* vacuum-separated Hf0.5Zr0.5O2 (011) slab containing 8 cation planes and constructed from the antipolar orthorhombic structure (space group Pbca), indexed with a = 10.0 Å, b = 5.2 Å, c = 5.1 Å, alternating Hf/Zr layers, no adsorbates: r2SCAN+rVV10 (remark: not checked against measurements) mean d(M–O_2c) on the lower-E_vac face 2.01 Å, mean Bader partial charge of O with cation coordination number 2 at the lower-vacuum-level termination -1.27 e, mean d(M–O_3c) on the lower-E_vac face 2.14 Å, mean Bader partial charge of O with cation coordination number 3 at the lower-vacuum-level termination -1.32 e
* unsupported 5-cation-layer (011) slab cleaved from ferroelectric o-ZrO2 (Pca21), polar c axis, bare surfaces: r2SCAN+rVV10 (remark: not checked against measurements; it may have no barrier to the lower form; only metastable) average metal–oxygen bond distance for O bonded to 2 cations at the positively poled surface 2.01 Å, mean Bader charge qB of μ_2-O at the surface on the positive side of the polarization -1.28 e, average metal–oxygen bond distance for O bonded to 3 cations at the positively poled surface 2.16 Å, mean Bader charge qB of μ_3-O at the surface on the positive side of the polarization -1.33 e
* unsupported (001) nanosheet comprising 6 cationic layers of t-HfO2 (P42/nmc), H2O adsorbed on both surfaces at 2 per 25 Å² each, indexed to lattice parameters 3.6, 3.6 and 5.2 Å: r2SCAN+rVV10 (remark: not checked against measurements; the film left that phase as it relaxed, and what it became depends on the search; sensitive to the arrangement of H) mean d(M–O_2c) on the lower-E_vac face 2.00 Å, mean Bader partial charge of O with cation coordination number 2 at the lower-vacuum-level termination -1.28 e, mean d(M–O_3c) on the lower-E_vac face 2.07 Å, mean Bader partial charge of O with cation coordination number 3 at the lower-vacuum-level termination -1.29 e, mean d(cation–OH) for OH bonded to 2 cations on the face with lower E_vac 2.19 Å, mean QTAIM charge of OH bonded to 2 cations at the surface with the lower vacuum energy level -0.69 e